Simulation summary

According to GFN1-xTB (tight binding), Si7Sn (space group I-42m) has an average volume per atom of 23 A^3/atom.
At the HSE06 level, ClCs2F3Pd (space group Amm2, no. 38) shows a formation energy from the elements of -2.1 eV atom⁻¹.
According to HSE06, Ga4PSb3 (space group P-43m, no. 215) (-1.5% uniaxial strain along [111]) has a calculated lowest direct band-gap energy E_dir of 0.791 eV.
According to r²SCAN, LiLuNiSn (space group F-43m, no. 216) (+1% biaxial strain in the (001) plane) has an average volume per atom of 17 A^3/atom.